| Crystal | Symmetry | System | Method | Result | experimental value |
|---|---|---|---|---|---|
| kagome CoSn(0001) surface | - | no spin | DFT-PBEsol | surface energy 1.44 J m⁻² | - |
| B6P | R-3m | start: r²SCAN | GW (G0W0@r2SCAN) | calculated electronic band gap 3.36 eV | band gap 3.4 eV (rhombohedral, 298 K, indirect) |
| orthorhombic Fe₅Co | Cmmm, no. 65 | point defect Nᵢ | DFT (r2SCAN) | single-atom nitrogen binding energy in the host -0.04 eV; effective volume of one added nitrogen atom 7.8 Å3; difference in total cell magnetic moment (with minus without one interstitial N atom) -0.93 μ_B | - |
| trigonal CoAs₂O₆(101̄2) surface | P3̄1m, no. 162 | - | r2SCAN+U+rVV10 | surface energy 1.10 J m⁻² | - |